With revTPSS, we obtain for Y$_{12}$Cu$_{5}$In [Immm] a net moment of 0.00 μB/atom.
With r²SCAN+U, we obtain for TiVO$_{4}$ [I4$_{1}$md] (remark: the magnetic order is undecided) a net moment of 0.17 μB/atom.
Calculations on Na$_{3}$Pt$_{7}$B$_{2}$ [R$\bar{3}$m] with r2SCAN meta-GGA yield a net moment of 0.00 μB/atom.
Calculations on SnV2O6 [P42/mnm] with r2SCAN meta-GGA yield a net moment of 0.22 μB/atom.
With r2SCAN meta-GGA, we obtain for SrIn$_{2}$N$_{2}$ [R$\bar{3}$m] a net moment of 0.00 μB/atom.
With r2SCAN meta-GGA, we obtain for magnesium gallate [P4$_{1}$22] a net moment of 0.00 μB/atom.
Calculations on Ba$_{4}$Ag$_{3}$Zn [Pmm2] with r²SCAN+rVV10 yield a net moment of 0.00 μB/atom.
Calculations on NaBeAs [P6$_{3}$/mmc] with HSE06 hybrid DFT yield a net moment of 0.00 μB/atom.
Calculations on Nb$_{2}$AlC MAX phase with r2SCAN meta-GGA yield a net moment of 0.00 μB/atom.
With r²SCAN+U, we obtain for TiV3O9 [C2/m] (remark: the magnetic order is undecided) a net moment of 0.08 μB/atom.
With r2SCAN meta-GGA, we obtain for BaPdSn [P2$_{1}$/c] a net moment of 0.00 μB/atom.
Calculations on In2SnTe [I-42d] with HSEsol yield a net moment of 0.00 μB/atom.
Calculations on A-type dysprosium oxide with PBE0 (remark: 4f moments left out) yield a net moment of 0.00 μB/atom.
Calculations on Bi2O3 [P-421c] with HSE06 hybrid DFT yield a net moment of 0.00 μB/atom.
With r2SCAN meta-GGA, we obtain for In5P3Te3 [Pc] a net moment of 0.00 μB/atom.
With HSE06 hybrid DFT, we obtain for spinel ZnSc$_{2}$O$_{4}$ a net moment of 0.00 μB/atom.
Calculations on Co$_{3}$Ni$_{13}$ [Amm2] with r2SCAN meta-GGA yield a net moment of 0.94 μB/atom.
With r²SCAN+rVV10, we obtain for Tm$_{5}$Zn$_{2}$Te$_{2}$ [Cmce] (remark: 4f moments left out; the magnetic order is undecided) a net moment of 0.09 μB/atom.
With r2SCAN meta-GGA, we obtain for nickelskutterudite (NiAs$_{3}$) a net moment of 0.00 μB/atom.
With r2SCAN meta-GGA, we obtain for CaTaB$_{4}$ [Pbam] a net moment of 0.00 μB/atom.
With r²SCAN+rVV10, we obtain for K$_{2}$ThS$_{3}$ [C2/m] a net moment of 0.00 μB/atom.
With r2SCAN meta-GGA, we obtain for YAB (YAB) a net moment of 0.00 μB/atom.
Calculations on zinc-blende magnesium sulfide with HSEsol yield a net moment of 0.00 μB/atom.
Calculations on monoclinic Cu$_{2}$SiS$_{3}$ with r²SCAN+rVV10 yield a net moment of 0.00 μB/atom.
With r2SCAN meta-GGA, we obtain for SrLu$_{2}$S$_{4}$ [Pnma] a net moment of 0.00 μB/atom.
With r2SCAN meta-GGA, we obtain for Ti$_{4}$BN$_{3}$ [Cmcm] a net moment of 0.00 μB/atom.
With r²SCAN+rVV10, we obtain for galenobismutite (PbBi$_{2}$S$_{4}$) a net moment of 0.00 μB/atom.
With r2SCAN meta-GGA, we obtain for Y2W2O7 [R3m] a net moment of 0.00 μB/atom.
Calculations on Fe$_{3}$Pd$_{4}$Cu [P4/mmm] with r2SCAN meta-GGA yield a net moment of 1.35 μB/atom.
Calculations on WAs$_{14}$O$_{24}$ [P1] with r²SCANh yield a net moment of 0.00 μB/atom.
Calculations on ZrTi$_{2}$N$_{2}$ [P$\bar{3}$m1] with r2SCAN meta-GGA (remark: the magnetic order is undecided) yield a net moment of 0.08 μB/atom.
Calculations on CaNi3 [R-3m] with revTPSS (remark: the magnetic order is undecided) yield a net moment of 0.23 μB/atom.